Relaxed structures from a DFT study of the gas-phase ligand exchange Ta(CH3O)5 + SiH2Cl2 → Ta(CH3O)4Cl + SiH2ClOCH3

They can include metastable forms and fragments. Learned potentials proposed many of the starting structures.

The products' complex (5 C, 2 Cl, 17 H, 5 O, 1 Si and 1 Ta atoms, singlet), relaxed in ωB97X-D3(BJ):
31
pbc="F F F"
Ta -0.362 -0.556 -0.256
C -0.429 -0.528 -3.412
H 0.512 -0.249 -3.916
H -0.884 -1.371 -3.957
H -1.118 0.333 -3.424
O -0.167 -0.914 -2.088
C -3.269 -1.603 0.31
H -3.603 -1.858 1.329
H -3.707 -0.638 0.007
H -3.608 -2.39 -0.383
O -1.865 -1.523 0.28
C 2.09 -1.794 1.203
H 1.876 -1.264 2.147
H 2.962 -1.318 0.723
H 2.336 -2.845 1.424
O 0.976 -1.738 0.35
C 2.104 1.103 -1.416
H 2.185 0.125 -1.907
H 1.677 1.843 -2.108
H 3.09 1.442 -1.08
O 1.231 0.942 -0.288
C -1.169 0.769 2.466
H -1.617 -0.18 2.795
H -0.715 1.273 3.335
H -1.946 1.417 2.03
O -0.159 0.5 1.506
Cl -1.79 1.299 -0.888
Si 1.077 1.926 1.13
H -0.047 2.871 1.243
H 1.836 1.507 2.326
Cl 2.502 3.42 0.519

An intermediate (5 C, 2 Cl, 17 H, 5 O, 1 Si and 1 Ta atoms, singlet), relaxed in ωB97X-D3(BJ):
31
pbc="F F F"
Ta -0.717 -0.246 -0.004
C -2.484 2.225 -0.321
H -2.165 2.491 0.701
H -3.562 1.995 -0.311
H -2.312 3.082 -0.992
O -1.764 1.108 -0.794
C 1.366 1.916 -0.893
H 0.648 2.127 -1.699
H 1.202 2.621 -0.061
H 2.389 2.055 -1.283
O 1.204 0.575 -0.456
C 0.172 1.021 2.804
H 0.754 1.941 2.624
H 0.871 0.22 3.1
H -0.529 1.201 3.635
O -0.54 0.655 1.656
C -2.36 -2.831 0.305
H -1.927 -3.563 1.006
H -3.458 -2.886 0.371
H -2.045 -3.083 -0.722
O -1.935 -1.533 0.647
C 0.576 -1.754 -2.45
H 0.131 -1.98 -3.433
H 1.391 -1.022 -2.586
H 1.007 -2.681 -2.034
O -0.406 -1.242 -1.593
Cl 1.289 -1.714 0.926
Si 2.721 -0.185 0.339
H 2.839 1.004 1.208
H 3.341 -0.253 -1
Cl 4.305 -1.264 1.31
